Simulation summary

Within HSE06 + spin-orbit coupling, Ca5FP3 (No. 193) is found to have an undoped thermopower S at 900 K with relaxation time inversely proportional to the DOS of 736 μV/K.
Within HSE06 hybrid DFT, the point defect Nb(Zr) in scheelite zirconium orthogermanate is found to have a (0/-) CTL above the VBM of 4.99 eV and a (0/-) CTL below the CBM of 0.78 eV.
Within r2SCAN meta-GGA, Ba2Sr6RhIr (Fm-3m) is found to have an EFG V_zz (Ba) of 0.00 ×10²¹ V/m², an EFG V_zz (Sr) of -8.54 ×10²¹ V/m², an electric field gradient asymmetry η at the strontium nucleus of 0.00, an abs(C_Q) for Sr of 63.0 MHz, a highest-frequency Sr NQR line of 10.5 MHz and an EFG V_zz (Rh) of 0.00 ×10²¹ V/m².
Within HSE06 + spin-orbit coupling, Bi4PbTe7 (No. 164) is found to have an undoped Seebeck coefficient at 300 K of 8 μV/K and an undoped Seebeck coefficient at 600 K of 14 μV/K.
Within HSE06 + spin-orbit coupling, p-type transport in Lu2O7Zr2 (No. 12) is found to have a thermoelectric power at 300 K and a carrier density of 1e+18 cm⁻³ of 682 μV/K, a thermoelectric power at 300 K and a carrier density of 1e+19 cm⁻³ of 485 μV/K, a thermoelectric power at 300 K and a carrier density of 1e+20 cm⁻³ of 295 μV/K and a thermoelectric power at 300 K and a carrier density of 1e+21 cm⁻³ of 139 μV/K.
Within r2SCAN meta-GGA, RuTa4W3 (No. 47) is found to have a lowest plasmon excitation energy of 15.59 eV.
Within r2SCAN meta-GGA, Au2SbSr (No. 63) is found to have an EFG V_zz (Au) of 11.9 ×10²¹ V/m² and an electric field gradient asymmetry η at the gold nucleus of 0.99.
Ga(010) on LiTaO3(11−20) (lithium niobate structure) was studied in r²SCAN+rVV10 (remark: this method failed a lab check: a work of adhesion's change between two substrates), where its work of separation (WoS) equals 0.70 J m-2 and its adhesion work (no more than twice the surface energy of the metal) equals 0.70 J m-2.
ordered Sr0.5Ca0.5N2 (No. 5) was studied in r2SCAN meta-GGA, where its one-dimensional rms displacement of Sr atoms at 0 K equals 0.040 Å, its one-dimensional rms displacement of Ca atoms at 0 K equals 0.051 Å and its one-dimensional rms displacement of N atoms at 0 K equals 0.064 Å.
La2Mn3FeSi4 (P-4m2) was studied in r²SCAN + spin-orbit coupling, where its μ_orb of La (spins ∥ c) equals -0.007 μB.
Within r2SCAN meta-GGA, Y5InAl2 (I4/mcm) is found to have an EFG V_zz (In) of 2.67 ×10²¹ V/m², an electric field gradient asymmetry η at the indium nucleus of 0.00, an abs(C_Q) for In of 49.8 MHz and a highest-frequency In NQR line of 8.29 MHz.
AgAlSSe (No. 9) was studied in r2SCAN meta-GGA, where its one-dimensional rms displacement of Ag atoms at 0 K equals 0.055 Å, its one-dimensional rms displacement of Al atoms at 0 K equals 0.053 Å, its one-dimensional rms displacement of Se atoms at 0 K equals 0.045 Å and its one-dimensional rms displacement of S atoms at 0 K equals 0.053 Å.